[DFT-LDA] Ca2Pd3Pt3Al4 [No. 65]: formation energy = -0.98 eV per atom